DFT results

CsNa2Bi in Fm-3m by HSE06 → calculated band gap 0.55 eV
CsInSnF6 in P312 by r²SCAN (remark: doubtful) → mean electron mass 0.99 m_e
YRu2Cd3 in P6/mmm by r²SCAN → density 8.744 g/cm³, mean distance to the nearest neighbour 2.823 Å, lattice constant a 5.461 Å, lattice constant c 4.619 Å, mean distance from the Cd site to its 8 nearest neighbours 2.764 Å
RbKMoCl4Br2 in C2, -1.2% [001] uniaxial strain by r²SCAN → net moment 0.22 μB/atom
Pd4CuNiIn6 in I4/mmm by r²SCAN → bulk modulus 127 GPa
C3H5ClN2Se in P2_1/c by r2SCAN+D3(BJ) (remark: doubtful) → hole mass (harmonic mean over directions) 3.540 m_e
YNi3Si2 in P6/mmm by LDA (remark: without LO-TO splitting) → top optical phonon 433 cm-1
AgScInAl in Pmmm by PBEsol → density of states within about 0.2 eV of the Fermi level 0.525 states/eV per atom, mean Fermi velocity 6.158 10⁵ m/s
La2MoO6 in I-42m, under 12 GPa by r²SCAN → change in volume -8.851 %
LiVPtHg in F-43m by LDA → elastic constant C44 69.72 GPa, Poisson's ratio (Hill average) 0.394, longitudinal speed of sound in a polycrystal 4.030 km/s, transverse speed of sound in a polycrystal 1.688 km/s, elastic Debye temperature 232.9 K
Nb2Co2In in P4/mbm by SevenNet-0 (machine-learned potential) → energy of formation -0.12 eV/atom
Fe10CoPt in P-1 by LDA (remark: doubtful: it includes the strain energy of another functional's geometry) → energy of formation 0.06 eV/atom
BeHg3S4 in R3m by r²SCAN → energy of formation -0.34 eV/atom
CdAl4Sb4O in R3m by HSE06 → mean electron mass 0.11 m_e
Zr2SOH2Br2 in Pm by r2SCAN+rVV10 → onset of strong absorption (10 per μm) 3.001 eV, reflectance at 589 nm 21.65 %, refractive index at 589 nm 2.740, extinction coefficient at 589 nm 0.000, refractive index at 193 nm 2.154, extinction coefficient at 193 nm 1.762
Na2CuTlF6 in Fm-3m by r²SCAN → volume 15.5 Å³/atom
TiMnAs in P-62m by PBEsol+DMFT → largest lasting moment of a d shell in the paramagnet 0.835 μB, largest instantaneous moment of a d shell 2.133 μB, mass enhancement of the quasiparticles 1.994
RuPd5 in C2/m by LAK → density of states within about 0.2 eV of the Fermi level 1.488 states/eV per atom
W3Sn in Pm-3n by PET-OMat-S (machine-learned potential) → shear modulus (Hill average) 90.99 GPa, Young's modulus (Hill average) 241.6 GPa, elastic constant C11 421.8 GPa, elastic constant C12 139.7 GPa, elastic constant C44 67.36 GPa, Poisson's ratio (Hill average) 0.328
AsSe in C2/c, under 3 GPa by rev-vdW-DF2 → hole mass (harmonic mean over directions) 0.585 m_e
Ba3RuO6 in C2/m by MACE-MPA-0 (machine-learned potential) → lowest optical phonon at the zone centre (negative if imaginary) 67.07 cm⁻¹
Al3Ga4N4P3 in Imm2, +1.5% [010] uniaxial strain by rev-vdW-DF2 → density of states within about 0.4 eV of the Fermi level 0.058 states/eV per atom, energy relative to the unstrained cell 1.792 meV/atom, uniaxial stress, positive in tension 2.610 GPa
CoNi2Ga in P4/mmm by MACE-MPA-0 (machine-learned potential) (remark: without LO-TO splitting) → top optical phonon 249 cm-1
Hf2VS6 in R-3, under 1 GPa by AM05+SOC → largest spin moment on one atom 1.017 μB, largest orbital moment on one atom, in size 0.012 μB